First-principles data

Within r2SCAN+rVV10 on rev-vdW-DF2 geometries, an ordered monolayer of the sulfonic acid C18H38O3S (R-SO3H → RSO3* + H*, R = octadecyl, H* on a surface anion) on bare (100) surface of MgO (3.79 molecules per nm², 1 per cell) (remark: not checked against measurements) is found to have a SAM formation energy per molecule vs the unfunctionalized surface and gas-phase precursor (negative if exothermic) of -3.45 eV.